formula  case  method  remark  shortest adsorbate-surface B-B bond length [Å]  shortest B-Rh distance (adsorbate B, surface Rh) [Å]
B adatom on Rh(111) precovered with 23.5 B atoms per nm²  surface cell area 1.57 nm²  rev-vdW-DF2  the surface itself rearranges; the layer has a lower arrangement that the search missed; the search may have missed a lower arrangement of the layer  1.60  2.22